Q: What does r²SCAN on HSE06 geometries give for interstitial O next to interstitial O in α-quartz SiO2 in P3221 (charge -1, spin 1/2, about C1 symmetry, nucleus: O with 1 O at 1.31 Å and 1 Si at 2.03 Å, part of the defect and with the most spin) (remark: in a test radical the isotropic part was over 25% off the all-electron value)?
A: The ¹⁷O Fermi contact term is -68.7 MHz and the uniaxial hyperfine constant b of the oxygen-17 nucleus (A∥ = a + 2b) is -89.6 MHz.